DFT results

m-hafnium dioxide, Fe_i defect, charge -1, spin 1/2, about C1 symmetry, nucleus: O with 1 Fe at 2.02 Å and 3 Hf at 2.11 to 2.15 Å, 2.02 Å from the atom with the most spin by r²SCAN on HSE06 geometries (remark: in a test radical the isotropic part was over 25% off the all-electron value) => ¹⁷O hyperfine coupling (A_xx + A_yy + A_zz)/3 -12.0 MHz, ¹⁷O anisotropic hfi parameter (A∥ − a)/2 -2.42 MHz
alpha-quartz silicon dioxide, C_Si defect, charge +1, spin 1/2, about C1 symmetry, nucleus: O with 2 Si at 1.60 to 1.62 Å, 2.58 Å from the atom with the most spin by r²SCAN on HSE06 geometries (remark: in a test radical the isotropic part was over 25% off the all-electron value) => ¹⁷O hyperfine coupling (A_xx + A_yy + A_zz)/3 -5.08 MHz, ¹⁷O anisotropic hfi parameter (A∥ − a)/2 -12.0 MHz